Computed values

revPBE predicts that the S_{P} defect in tetragonal BaPd₂PAs (P4/mmm) (25% S) (remark: doubtful) has a density of states within about 0.4 eV of the Fermi level of 0.390 states/eV per atom.
optB88-vdW gives the Sc_{Zr} defect in cubic HfZrMo₄ (F4̄3m) (1 in 4) a density of states within about 0.4 eV of the Fermi level of 0.640 states/eV per atom.
DFT (PBEsol) predicts that the Va_{N}⁰ defect (site 1 of 2) in orthorhombic HfTaN₂ (Amm2) (36-atom cell) has a density of states within about 0.4 eV of the Fermi level of 0.331 states/eV per atom.
DFT (PBE) predicts that a neutral Ti vacancy in α-Ti (P63/mmc) (36-atom cell) has a density of states within about 0.4 eV of the Fermi level of 1.297 states/eV per atom.
r²SCAN+SOC predicts that the Nb_{S}⁰ defect in a sheet of NbS₂ (36-atom cell) has a density of states within about 0.4 eV of the Fermi level of 0.565 states/eV per atom.
DFT (PBE) gives the Al_{Si} defect (site 1 of 3) in monoclinic SnSiGe₂ (Pm) (1 in 6) a density of states within about 0.4 eV of the Fermi level of 0.141 states/eV per atom.
optB86b-vdW predicts that the Sb_{As} defect in trigonal SrInAl₂As (P3m1) (1 in 6) has a density of states within about 0.4 eV of the Fermi level of 0.368 states/eV per atom.
PW91 gives the Va_{Co}⁰ defect in CsCl-type CoFe (32-atom cell) (remark: doubtful) a density of states within about 0.4 eV of the Fermi level of 0.747 states/eV per atom and a spin polarisation near the Fermi level of -59.89 %.
DFT (PBEsol) gives the Va_{Si}⁰ defect (site 2 of 5) in tetragonal W₂MoGeSi₅ (I4mm) (36-atom cell) a density of states within about 0.4 eV of the Fermi level of 0.282 states/eV per atom.
DFT (PBEsol) gives the Va_{Al}⁰ defect in CsCl-type RuAl (32-atom cell) a density of states within about 0.4 eV of the Fermi level of 0.843 states/eV per atom.
LDA+SOC predicts that trigonal SnGe (P3m1) has a density of states within about 0.4 eV of the Fermi level of 0.149 states/eV per atom.
RPBE predicts that orthorhombic Ta₅Si₃ (Fmmm) has a density of states within about 0.4 eV of the Fermi level of 0.361 states/eV per atom.